Computed values

Q: What does r2SCAN+rVV10 give for NbAuCuCsTe4 [Pna2_1]?
A: The shear modulus μ is 12 GPa and the E is 31 GPa.

Task: estimate the DFT (r2SCAN) result for LiVO3 (lithium metavanadate) [P2_1/c].
Answer: E_form -2.53 eV atom⁻¹

Q: What does DFT (r2SCAN) give for Ti2ZrAl2Si2O13 [P312]?
A: The computed smallest direct gap is 3.77 eV.

Q: What does hybrid DFT (HSE06) give for Ca3MgB8O16 [P21]?
A: The computed band gap is 7.80 eV.

Q: What does r2SCAN+rVV10 give for CdTl2O2 [P-3m1]?
A: The shear modulus μ is 22 GPa and the E is 57 GPa.

Q: What does DFT (r2SCAN) give for Cs4Sr4As3O12B [R3]?
A: The bulk modulus K is 35 GPa.

Q: What does Ziman's formula (on r2SCAN's electron-phonon coupling, with PBEsol's spin-orbit correction) give for Ta2W2Mo2C3N3 [Imm2] (spin-orbit: if heavy)?
A: The temperature coefficient of the phonon-limited resistivity at 300 K (r2SCAN, with any spin-orbit correction) is 0.465 % per K.

Q: What does r2SCAN+rVV10 give for Al7As3S6 [Cmc2_1]?
A: The E_form is -0.98 eV atom⁻¹.

Task: estimate the DFT (r2SCAN) result for ScTaB4 [Immm].
Answer: resistivity ρ at 300 K 7.1 μΩ cm

Q: What does r2SCAN+rVV10 give for Zn2SbI [I-42d] (temperature: 300)?
A: The c-axis κ_lat at 300 K from first-principles Boltzmann transport (r²SCAN) is 0.84 W/(m K).

Task: estimate the DFT (r2SCAN) result for tetragonal diplatinum silicide.
Answer: magnetization M 0.00 μ_B/atom

Q: What does r2SCAN, for the best-conducting or the mean polarisation give for Cd2B9N9 [P-6] (remark: above a zero of ε1 at 1.80 eV that is too damped to count)?
A: The ħω_p of the lowest plasmon (most conductive polarisation or polarisation average) is 2.70 eV.